| crystal | space group | system | theory | result |
|---|---|---|---|---|
| SnPt2S4Se2 | P3m1 | neutral S vacancy (site 3 of 4), 36-atom cell, from the pure elements | r²SCAN+D3(BJ) | defect formation enthalpy ΔHf 1.91 eV |
| monoclinic Fe6PtNi2 | C2/m | (100) surface plane, 10.5-Å-thick slab | PBEsol | vacuum work function 4.01 eV |